Task: estimate the HSE12s result for V4W5 (C2/m).
Answer: calculated band gap 0.00 eV

Task: estimate the r²SCAN+SOC result for a (010) slab of copper titanium germanide (CuTiGe) (Pnma) (5.7-Å-thick slab) (remark: doubtful: it includes the strain energy of another functional's geometry).
Answer: surface energy 1.92 J/m²

Q: What does DFT (LDA) give for a neutral N interstitial in Li4Ca3Si2N6 (C2/m) (30-atom cell, from the pure elements) (remark: doubtful: it includes the strain energy of another functional's geometry)?
A: The formation energy is 1.64 eV.

Task: estimate the GAM result for Ti replacing In in indium sulfide (R-3c) (sublattice concentration 1/16).
Answer: net spin moment of the cell 0.926 μB and largest spin moment on one atom 0.803 μB

Task: estimate the BEEF-vdW result for a (001) slab of cadmium tin telluride (CdSn4Te5) (I4/mmm) (15.5-Å-thick slab) (remark: doubtful: it includes the strain energy of another functional's geometry).
Answer: surface energy 0.23 J/m²

Task: estimate the DFT-PBEsol result for a neutral vacancy on the Lu sublattice in LuWO4Cl (P-1) (pure-element reservoirs, 42-atom supercell).
Answer: formation energy 12.64 eV

Q: What does DFT-PBEsol give for intermetallic V2Au3(110) surface (P4/nmm) (4.6-Å-thick slab) (remark: not the ground state)?
A: The largest spin moment on one atom is 1.830 μB.

Q: What does DFT-r2SCAN give for Mn8CN (Fm-3m)?
A: The density is 6.000 g/cm³, the mean distance to the nearest neighbour is 2.157 Å, the lattice constant a is 8.017 Å, the mean distance from N to its 6 nearest neighbours is 1.982 Å and the mean distance from C to its 6 nearest neighbours is 2.027 Å.

Task: estimate the HSE12 result for intermetallic Y3AuZn2 (P-3m1).
Answer: calculated band gap 0.00 eV

Q: What does HSE12 give for the (11-20) surface of HgSnBi2 (R-3m) (6.6 Å film)?
A: The calculated band gap is 0.00 eV.

Task: estimate the r²SCAN+rVV10 result for intermetallic Nb2Co3Ir3 (Fmmm).
Answer: formation energy -0.33 eV per atom

Q: What does PET-OMat-S+D3(BJ) (machine-learned potential) give for a neutral vacancy on the C sublattice (site 3 of 3) in GaSi3C3N (Pm) (pure-element reservoirs, 32-atom supercell)?
A: The formation energy is 4.35 eV.